| Compound | Space group | System | Method | Result |
|---|---|---|---|---|
| Ag₃Mg(0001) | P6₃/mmc, #194 | 4.7 Å film | r²SCAN | average nearest-neighbor distance 2.874 Å; vertical distance between the film's topmost and bottommost nuclei 2.344 Å; minimum interatomic distance 2.874 Å |
| ZnPtTi₄(110) | P4/mmm, #123 | 8.8 Å film | r²SCAN | average nearest-neighbor distance 2.660 Å; vertical distance between the film's topmost and bottommost nuclei 7.204 Å; minimum interatomic distance 2.646 Å |
| GaInSe₃ | P2₁/m, #11 | freestanding sheet, 2 layers | rVV10 | average nearest-neighbor distance 2.516 Å; thickness between the outermost atoms 7.910 Å; mean interlayer spacing ⟨d⟩ 4.920 Å |
| TiAl | I41/amd | (001) surface, 10.9 Å film | r²SCAN | average nearest-neighbor distance 2.717 Å; vertical distance between the film's topmost and bottommost nuclei 8.719 Å; minimum interatomic distance 2.716 Å |
| Pd₂RuHf₃(110) | P4/mmm, #123 | 9.0 Å film | r²SCAN | average nearest-neighbor distance 2.720 Å; vertical distance between the film's topmost and bottommost nuclei 7.026 Å; minimum interatomic distance 2.617 Å |
| ScSeCl | Pmmn | sheet, 1 layer | HSE06+D3 | average nearest-neighbor distance 2.567 Å; thickness between the outermost atoms 5.509 Å; a 3.746 Å; length of lattice vector b 5.353 Å |
| AuSn(110) | Pm3̄m, #221 | 12.3 Å film | r²SCAN | average nearest-neighbor distance 2.958 Å; vertical distance between the film's topmost and bottommost nuclei 9.920 Å; minimum interatomic distance 2.947 Å |
| K2SbBr5 | C2 | (001) surface, 15.7 Å film | PBEsol | average nearest-neighbor distance 2.840 Å; vertical distance between the film's topmost and bottommost nuclei 13.04 Å; minimum interatomic distance 2.639 Å |
| Zr2WVC4 | - | (11-20) film, about 8 Å thick, with Ta for the outermost Zr | PBEsol | average nearest-neighbor distance 2.068 Å; thickness between the outermost atoms 6.510 Å |
| CuAgSc₄(110) | P4/mmm, #123 | 9.1 Å film | r²SCAN | average nearest-neighbor distance 2.750 Å; vertical distance between the film's topmost and bottommost nuclei 6.919 Å; minimum interatomic distance 2.639 Å |
| CsBr(112̄0) | P6₃/mmc, #194 | 12.4 Å film | HSE06 | average nearest-neighbor distance 3.550 Å; vertical distance between the film's topmost and bottommost nuclei 9.829 Å; minimum interatomic distance 3.444 Å |
| NiSc | - | film with its surfaces parallel to the (110) planes, about 9 Å thick, with Pt for the outermost Ni | PBEsol | average nearest-neighbor distance 2.685 Å; thickness between the outermost atoms 6.982 Å; nearest-neighbor distance between a substituted site and the rest of the film 2.651 Å |
| AlCu₂ | - | film with its surfaces parallel to the (101̄0) planes, about 11 Å thick ({211} on the underlying cubic axes), with In for the outermost Al | PBEsol | average nearest-neighbor distance 2.449 Å; thickness between the outermost atoms 10.24 Å; nearest-neighbor distance between a substituted site and the rest of the film 2.567 Å |
| Co₄ZrP₂(001) | P4₂/mnm, #136 | 5.2 Å film | PBEsol | average nearest-neighbor distance 2.253 Å; vertical distance between the film's topmost and bottommost nuclei 3.668 Å; minimum interatomic distance 2.164 Å |
| SnSeTe(100) | C2/m, #12 | 17.5 Å film | PBEsol | average nearest-neighbor distance 2.802 Å; vertical distance between the film's topmost and bottommost nuclei 14.97 Å; minimum interatomic distance 2.697 Å |
| La₅Mg₆Sr | - | film with its surfaces parallel to the (001) planes, about 8 Å thick ({110} on the underlying cubic axes), with Lu for the outermost La | PBEsol | average nearest-neighbor distance 3.251 Å; thickness between the outermost atoms 5.486 Å; nearest-neighbor distance between a substituted site and the rest of the film 3.133 Å |